First-principles data

amorphous In-Ga-Zn oxide (In:Ga:Zn = 2:1:1), metal atom (of those within 4 Å) whose 1s level changes most at interstitial H (charge +1) | LAK ΔSCF on r²SCAN geometries (remark: not checked against measurements; a learned potential made the glass; without the cell's charged background, about 0.2 eV higher per unit of positive charge; some sites include a lasting rearrangement of the glass) | In 3d ⟨ΔEb⟩ over the 11 sites with bonds to 5 O (zero at the mean In binding energy of the film without defects) 0.22 eV
amorphous oxide with a metal composition of In:Ga:Zn = 1:4:1, In atom (neighbours O at 2.04, 2.15, 2.18 and 2.18 Å; H at 1.80 Å; nearest metal Zn at 2.85 Å; 1.8 Å from the defect) at interstitial H (charge -1; as H on metal; nearest metals In at 1.8 Å, Ga at 2.2 Å, Ga at 2.5 Å, Ga at 2.7 Å and In at 2.8 Å) | r²SCAN ΔSCF (remark: not checked against measurements; a learned potential made the glass; usually not the lowest form at this charge; includes a lasting rearrangement of the glass; without the cell's charged background, about 0.2 eV higher per unit of positive charge) | In 3d core-level binding energy shift relative to the In average in the defect-free film -0.51 eV
am-In2O3, In atom (with a share of the trapped electrons; neighbours O at 2.12, 2.15 and 2.22 Å; nearest metal In at 2.82 Å; 1.8 Å from the defect) at an O vacancy with one H 2.6 Å away (charge -1; as H on metal; the missing O was bonded to 4 In; the metals nearest to the vacant site are In at 1.8 Å, In at 2.1 Å, In at 2.3 Å, In at 3.0 Å and In at 3.9 Å) | HSE06 ΔSCF on r²SCAN geometries (remark: not checked against measurements; a learned potential made the glass; it may ionize in a larger cell; metals trap two of the electrons, and in HSE06 such forms are almost never as stable as charge +1; without the cell's charged background, about 0.2 eV higher per unit of positive charge) | In 3d core-level binding energy shift relative to the In average in the defect-free film -0.24 eV
a-InZnO (In:Zn = 1:5), In atom (with a share of the trapped electrons; neighbours O at 2.16, 2.18, 2.18 and 2.29 Å; nearest metal Zn at 2.65 Å; 2.1 Å from the defect) at an O vacancy holding one H (charge -1; as H on metal; the missing O was bonded to 1 In and 3 Zn; nearest metals Zn at 1.6 Å, Zn at 1.9 Å, In at 2.1 Å, Zn at 2.5 Å and Zn at 3.1 Å) | HSE06 ΔSCF on r²SCAN geometries (remark: not checked against measurements; a learned potential made the glass; it may ionize in a larger cell; metals trap two of the electrons, and in HSE06 such forms are almost never as stable as charge +1; without the cell's charged background, about 0.2 eV higher per unit of positive charge) | In 3d core-level binding energy shift relative to the In average in the defect-free film -0.71 eV
amorphous oxide with a metal composition of In:Ga:Zn = 4:1:1, In atom (with a share of the trapped electrons; neighbours O at 2.07, 2.22, 2.26 and 2.28 Å; nearest metal In at 2.83 Å; 1.9 Å from the defect) at an O vacancy holding one H (charge -1; as H on metal; the missing O was bonded to 3 In and 1 Zn; nearest metals In at 1.9 Å, Zn at 2.2 Å, In at 2.3 Å, In at 2.5 Å and Ga at 3.2 Å) | r²SCAN ΔSCF (remark: not checked against measurements; a learned potential made the glass; it may ionize in a larger cell; metals trap two of the electrons, and in HSE06 such forms are almost never as stable as charge +1; without the cell's charged background, about 0.2 eV higher per unit of positive charge) | In 3d core-level binding energy shift relative to the In average in the defect-free film -0.73 eV
amorphous oxide with a metal composition of In:Ga:Zn = 3:2:1, In atom (neighbours O at 2.05, 2.11, 2.11, 2.22 and 2.26 Å; nearest metal Ga at 2.91 Å; 2.28 Å from the defect) at an O vacancy (charge +2; the missing O was bonded to 1 In and 2 Ga; nearest metals In at 2.3 Å, Ga at 2.3 Å, Ga at 2.4 Å, In at 2.9 Å and In at 3.4 Å) | r²SCAN ΔSCF (remark: not checked against measurements; a learned potential made the glass; includes a lasting rearrangement of the glass; without the cell's charged background, about 0.2 eV higher per unit of positive charge) | In 3d core-level binding energy shift relative to the In average in the defect-free film 0.51 eV
a-InZnO (In:Zn = 1:1), In atom (with a share of the trapped electrons; neighbours O at 2.09, 2.10 and 2.18 Å; nearest metal In at 2.96 Å; 3.32 Å from the defect) at interstitial H (charge -1; as a hydroxyl; nearest metals Zn at 2.6 Å, Zn at 2.6 Å, In at 2.7 Å, In at 2.7 Å and Zn at 3.0 Å) | HSE06 ΔSCF on r²SCAN geometries (remark: not checked against measurements; a learned potential made the glass; it may ionize in a larger cell; metals trap two of the electrons, and in HSE06 such forms are almost never as stable as charge +1; includes a lasting rearrangement of the glass; without the cell's charged background, about 0.2 eV higher per unit of positive charge) | In 3d core-level binding energy shift relative to the In average in the defect-free film -0.64 eV
a-InGaO (In:Ga = 1:1), In atom (with a share of the trapped electrons; neighbours O at 2.12, 2.14, 2.16, 2.18 and 2.20 Å; nearest metal Ga at 3.04 Å; 2.37 Å from the defect) at an O vacancy (charge 0; the missing O was bonded to 3 In and 1 Ga; nearest metals In at 1.7 Å, In at 2.0 Å, In at 2.4 Å, Ga at 2.4 Å and Ga at 3.4 Å) | LAK ΔSCF on r²SCAN geometries (remark: not checked against measurements; a learned potential made the glass) | In 3d core-level binding energy shift relative to the In average in the defect-free film -0.30 eV
amorphous oxide with a metal composition of In:Ga:Zn = 1:3:2, In atom (with a share of the trapped electrons; neighbours O at 2.09, 2.13 and 2.19 Å; nearest metal Zn at 2.59 Å; 1.83 Å from the defect) at an O vacancy (charge 0; the missing O was bonded to 2 In, 1 Ga and 1 Zn; nearest metals In at 1.8 Å, Zn at 1.9 Å, In at 2.3 Å, Zn at 3.2 Å and Ga at 3.2 Å) | HSE06 ΔSCF on r²SCAN geometries (remark: not checked against measurements; a learned potential made the glass; includes a lasting rearrangement of the glass) | In 3d core-level binding energy shift relative to the In average in the defect-free film -0.69 eV
zinc-blende InP [F-43m], P on In's site next to P on In's site, charge 0, atom: In with 4 P at 2.54 to 2.64 Å, 3.9 Å from the defect | HSE06 ΔSCF on r²SCAN geometries (remark: such values missed their lab check, which had only other elements; one k-point can split like atoms by about 0.3 eV) | In 3d core-level binding energy shift from the defect-free crystal 0.23 eV
amorphous HfO2 on amorphous In3GaZn2O8, In atom (bonded to 5 O at 2.05 to 2.32 Å and 1 H at 2.13 Å; bonded to the added H; 3.3 Å into the amorphous In3GaZn2O8 from the interface) at an O vacancy with added 2 H (charge +2; 1.3 Å into the amorphous In3GaZn2O8 from the interface) in a stack | HSE06 ΔSCF (remark: atoms' shifts narrowly missed their lab check; one small model of the interface) | In 3d binding energy shift relative to the average inside the defect-free amorphous In3GaZn2O8 0.54 eV
a-InGaO (In:Ga = 3:1), In atom (neighbours O at 2.05, 2.10, 2.11, 2.12 and 2.32 Å; nearest metal In at 3.08 Å; 2.45 Å from the defect) at an O vacancy (charge +2; the missing O was bonded to 2 In and 1 Ga; nearest metals Ga at 2.3 Å, In at 2.5 Å, In at 2.5 Å, Ga at 2.6 Å and In at 2.9 Å) | HSE06 ΔSCF on r²SCAN geometries (remark: not checked against measurements; a learned potential made the glass; without the cell's charged background, about 0.2 eV higher per unit of positive charge) | In 3d core-level binding energy shift relative to the In average in the defect-free film 0.84 eV
amorphous In-Ga-Zn oxide (In:Ga:Zn = 3:1:1), In atom (neighbours O at 2.02, 2.08, 2.14 and 2.27 Å; nearest metal In at 3.11 Å; 3.53 Å from the defect) at an O vacancy (charge +2; the missing O was bonded to 2 In and 2 Zn; nearest metals In at 2.0 Å, In at 2.2 Å, Zn at 2.6 Å, Zn at 2.9 Å and Zn at 3.1 Å) | HSE06 ΔSCF on r²SCAN geometries (remark: not checked against measurements; a learned potential made the glass; includes a lasting rearrangement of the glass; without the cell's charged background, about 0.2 eV higher per unit of positive charge) | In 3d core-level binding energy shift relative to the In average in the defect-free film 1.04 eV
amorphous In-Ga-Zn oxide (In:Ga:Zn = 5:1:6), In atom (neighbours O at 2.18, 2.23, 2.24, 2.25 and 2.30 Å; H at 1.77 Å; nearest metal Zn at 2.96 Å; 1.77 Å from the defect) at interstitial H (charge -1; as H on metal; nearest metals In at 1.8 Å, In at 1.9 Å, In at 2.8 Å, Ga at 3.1 Å and In at 3.5 Å) | HSE06 ΔSCF on r²SCAN geometries (remark: not checked against measurements; a learned potential made the glass; usually not the lowest form at this charge; includes a lasting rearrangement of the glass; without the cell's charged background, about 0.2 eV higher per unit of positive charge) | In 3d core-level binding energy shift relative to the In average in the defect-free film -0.31 eV